DFT results

Crystal  Symmetry  Case  Functional  Result
Ti3Sn7O20  Cmmm  Sb-for-Sn substitution (Sb_Sn), 4l Wyckoff site, x = 0, y = 0.5, z = 0.1  DD-RSH-CAM  transition level above valence band (+1/0) 3.63 eV; transition level below conduction band (+1/0) 1.46 eV
BaCu2Te2  Pnma  (001) surface, outermost layer CuTe, subsurface Cu, from the bulk band edges  r2SCAN+rVV10  electron affinity 3.6 eV
YRh2B2C  I4/mmm  (112) surface, ending in B over YRh2C  r²SCAN  work function 4.3 eV
Ca2TiO4  I4/mmm  (103) surface, outermost layer a half layer of O, subsurface Ca, from the bulk band edges  HSE06  electron affinity 3.7 eV